| compound | system | method | remark | result |
|---|---|---|---|---|
| the gas-phase reaction ScCl2(OiPr) → ScCl2 + OiPr | - | a collision-limit estimate on ωB97M-V//PBE0-D3(BJ) | not checked against measurements; unsure, as CCSD(T) disagrees | upper-bound log10 k(p→∞) at 200 °C, with k in s⁻¹ -35.3; upper-bound log10 k(p→∞) at 300 °C, with k in s⁻¹ -25.9; upper-bound log10 k(p→∞) at 400 °C, with k in s⁻¹ -19.2 |
| the gas-phase reaction SnH3F → SnH3 + F | - | a collision-limit estimate on r²SCAN-D4//PBE0-D3(BJ) | not checked against measurements | upper-bound log10 k(p→∞) at 200 °C, with k in s⁻¹ -36.6; upper-bound log10 k(p→∞) at 300 °C, with k in s⁻¹ -27.3; upper-bound log10 k(p→∞) at 400 °C, with k in s⁻¹ -20.7 |
| gas-phase reaction Ir(C5Me5)(cod) → Ir(cod) + C5Me5 | cod: 1,5-cyclooctadiene | a collision-limit estimate on ωB97M-V//PBE0-D3(BJ) | not checked against measurements | upper-bound log10 k(p→∞) at 200 °C, with k in s⁻¹ -31.7; upper-bound log10 k(p→∞) at 300 °C, with k in s⁻¹ -22.4; upper-bound log10 k(p→∞) at 400 °C, with k in s⁻¹ -15.8 |
| gas-phase reaction ZnMe2(NH2Me) → ZnMe2 + MeNH2 | - | a collision-limit estimate on ωB97M-V//PBE0-D3(BJ) | not checked against measurements; at the collision or kT/h limit | upper-bound log10 k(p→∞) at 200 °C, with k in s⁻¹ 13.0 |
| gas-phase reaction Cr(CO)5(NCMe) → Cr(CO)5 + MeCN | NCMe: acetonitrile | a collision-limit estimate on r²SCAN-D4//PBE0-D3(BJ) | not checked against measurements | upper-bound log10 k(p→∞) at 200 °C, with k in s⁻¹ 3.6; upper-bound log10 k(p→∞) at 300 °C, with k in s⁻¹ 6.2; upper-bound log10 k(p→∞) at 400 °C, with k in s⁻¹ 8.0 |
| gas-phase reaction MgCp(vinyl) → MgCp + vinyl | - | a collision-limit estimate on PBE0-D3(BJ) | not checked against measurements | upper-bound log10 k(p→∞) at 200 °C, with k in s⁻¹ -14.0; upper-bound log10 k(p→∞) at 300 °C, with k in s⁻¹ -8.5; upper-bound log10 k(p→∞) at 400 °C, with k in s⁻¹ -4.6 |
| gas-phase reaction Co(OAc)3 → Co(OAc)2 + OAc | - | a collision-limit estimate on PBE0-D3(BJ) | not checked against measurements; the functionals disagree widely | upper-bound log10 k(p→∞) at 200 °C, with k in s⁻¹ 1.2; upper-bound log10 k(p→∞) at 300 °C, with k in s⁻¹ 4.7; upper-bound log10 k(p→∞) at 400 °C, with k in s⁻¹ 7.2 |
| the gas-phase reaction Ti(tBu)(NMe2)3 → Ti(NMe2)3 + tBu | - | a collision-limit estimate on ωB97M(2)//PBE0-D3(BJ) | not checked against measurements | upper-bound log10 k(p→∞) at 200 °C, with k in s⁻¹ -5.5; upper-bound log10 k(p→∞) at 300 °C, with k in s⁻¹ -1.0; upper-bound log10 k(p→∞) at 400 °C, with k in s⁻¹ 2.1 |
| gas-phase reaction SiMe3Et → SiMe2Et + Me | - | a collision-limit estimate on PBE0-D3(BJ) | not checked against measurements | upper-bound log10 k(p→∞) at 200 °C, with k in s⁻¹ -22.1; upper-bound log10 k(p→∞) at 300 °C, with k in s⁻¹ -15.0; upper-bound log10 k(p→∞) at 400 °C, with k in s⁻¹ -10.0 |
| gas-phase reaction AlMe(OMe)2 → Al(OMe)2 + Me | - | a collision-limit estimate on CCSD(T)//PBE0-D3(BJ) | not checked against measurements | upper-bound log10 k(p→∞) at 200 °C, with k in s⁻¹ -20.9; upper-bound log10 k(p→∞) at 300 °C, with k in s⁻¹ -14.1; upper-bound log10 k(p→∞) at 400 °C, with k in s⁻¹ -9.3 |
| gas-phase reaction InFCl2 → InCl2 + F | - | a collision-limit estimate on ωB97M(2)//PBE0-D3(BJ) | not checked against measurements | upper-bound log10 k(p→∞) at 200 °C, with k in s⁻¹ -31.4; upper-bound log10 k(p→∞) at 300 °C, with k in s⁻¹ -23.0; upper-bound log10 k(p→∞) at 400 °C, with k in s⁻¹ -17.1 |
| gas-phase reaction MoOBr3 → MoOBr2 + Br | - | a collision-limit estimate on ωB97M(2)//PBE0-D3(BJ) | not checked against measurements | upper-bound log10 k(p→∞) at 200 °C, with k in s⁻¹ -13.4; upper-bound log10 k(p→∞) at 300 °C, with k in s⁻¹ -8.2; upper-bound log10 k(p→∞) at 400 °C, with k in s⁻¹ -4.5 |
| gas-phase reaction BH2(iPr) → BH2 + iPr | - | a collision-limit estimate on ωB97M(2)//PBE0-D3(BJ) | not checked against measurements | upper-bound log10 k(p→∞) at 200 °C, with k in s⁻¹ -26.9; upper-bound log10 k(p→∞) at 300 °C, with k in s⁻¹ -18.9; upper-bound log10 k(p→∞) at 400 °C, with k in s⁻¹ -13.3 |
| gas-phase reaction SbCl2(OiPr) → SbCl2 + OiPr | - | a collision-limit estimate on ωB97M(2)//PBE0-D3(BJ) | not checked against measurements | upper-bound log10 k(p→∞) at 200 °C, with k in s⁻¹ -15.9; upper-bound log10 k(p→∞) at 300 °C, with k in s⁻¹ -9.7; upper-bound log10 k(p→∞) at 400 °C, with k in s⁻¹ -5.3 |
| gas-phase reaction GaH2(NMe2) → GaH(NMe2) + H | - | a collision-limit estimate on CCSD(T)//PBE0-D3(BJ) | not checked against measurements | upper-bound log10 k(p→∞) at 200 °C, with k in s⁻¹ -21.3; upper-bound log10 k(p→∞) at 300 °C, with k in s⁻¹ -14.6; upper-bound log10 k(p→∞) at 400 °C, with k in s⁻¹ -9.9 |
| gas-phase reaction Cr(OAc)3 → Cr(OAc)2 + OAc | - | a collision-limit estimate on ωB97M(2)//PBE0-D3(BJ) | not checked against measurements | upper-bound log10 k(p→∞) at 200 °C, with k in s⁻¹ -19.8; upper-bound log10 k(p→∞) at 300 °C, with k in s⁻¹ -12.9; upper-bound log10 k(p→∞) at 400 °C, with k in s⁻¹ -8.1 |
| gas-phase reaction HfBr(OMe)3 → Hf(OMe)3 + Br | - | a collision-limit estimate on ωB97M-V//PBE0-D3(BJ) | not checked against measurements | upper-bound log10 k(p→∞) at 200 °C, with k in s⁻¹ -30.5; upper-bound log10 k(p→∞) at 300 °C, with k in s⁻¹ -21.9; upper-bound log10 k(p→∞) at 400 °C, with k in s⁻¹ -15.8 |
| gas-phase reaction AuCl(NMe3) → AuCl + NMe3 | - | a collision-limit estimate on CCSD(T)//PBE0-D3(BJ) | not checked against measurements | upper-bound log10 k(p→∞) at 200 °C, with k in s⁻¹ -5.4; upper-bound log10 k(p→∞) at 300 °C, with k in s⁻¹ -1.3; upper-bound log10 k(p→∞) at 400 °C, with k in s⁻¹ 1.6 |
| gas-phase reaction TaO(OiPr)3 → TaO(OiPr)2 + OiPr | - | a collision-limit estimate on r²SCAN-D4//PBE0-D3(BJ) | not checked against measurements | upper-bound log10 k(p→∞) at 200 °C, with k in s⁻¹ -31.2; upper-bound log10 k(p→∞) at 300 °C, with k in s⁻¹ -22.0; upper-bound log10 k(p→∞) at 400 °C, with k in s⁻¹ -15.6 |
| gas-phase reaction AlMe2F → AlMe2 + F | - | a collision-limit estimate on CCSD(T)//PBE0-D3(BJ) | not checked against measurements | upper-bound log10 k(p→∞) at 200 °C, with k in s⁻¹ -57.7; upper-bound log10 k(p→∞) at 300 °C, with k in s⁻¹ -44.7; upper-bound log10 k(p→∞) at 400 °C, with k in s⁻¹ -35.6 |
| gas-phase reaction HfCpMe3 → HfCpMe2 + Me | - | a collision-limit estimate on PBE0-D3(BJ) | not checked against measurements | upper-bound log10 k(p→∞) at 200 °C, with k in s⁻¹ -15.8; upper-bound log10 k(p→∞) at 300 °C, with k in s⁻¹ -9.7; upper-bound log10 k(p→∞) at 400 °C, with k in s⁻¹ -5.5 |
| gas-phase reaction TeH(NCO) → TeH + NCO | - | a collision-limit estimate on PBE0-D3(BJ) | not checked against measurements; spin-orbit coupling is treated only roughly | upper-bound log10 k(p→∞) at 200 °C, with k in s⁻¹ -9.6; upper-bound log10 k(p→∞) at 300 °C, with k in s⁻¹ -5.0; upper-bound log10 k(p→∞) at 400 °C, with k in s⁻¹ -1.7 |
| gas-phase reaction [ZnHCl]2 → 2 ZnHCl | - | a collision-limit estimate on r²SCAN-D4//PBE0-D3(BJ) | not checked against measurements | upper-bound log10 k(p→∞) at 200 °C, with k in s⁻¹ 7.6; upper-bound log10 k(p→∞) at 300 °C, with k in s⁻¹ 9.1; upper-bound log10 k(p→∞) at 400 °C, with k in s⁻¹ 10.2 |
| the gas-phase reaction TiCp2Me2 → TiCpMe2 + Cp | - | a collision-limit estimate on r²SCAN-D4//PBE0-D3(BJ) | not checked against measurements | upper-bound log10 k(p→∞) at 200 °C, with k in s⁻¹ -12.4; upper-bound log10 k(p→∞) at 300 °C, with k in s⁻¹ -6.4; upper-bound log10 k(p→∞) at 400 °C, with k in s⁻¹ -2.2 |